Simulation summary

When TiO₂ in the rutile structure with Al on 2 of the Ti sites and 1 O site left vacant in 8 formula units (lowest arrangement found, (001) film at +2% biaxial strain, space group Cm, the ideal rutile cell's axes a ≤ b, single domain at 0 K and fixed strain) is calculated with PBEsol (remark: the same calculation in r2SCAN+rVV10 missed its lab check; the cell is polar, so this may be a frozen ferroelectric's response; r2SCAN+rVV10 missed a lab check of how strain shifts anatase's soft mode; undoped rutile TiO2 comes out much too soft), the polarization induced by 1 MV/cm (normal to the film, in the softer sense) is 8.03 μC/cm² and the energy density stored at 1 MV/cm (normal to the film, in the softer sense) is 4.04 J/cm³.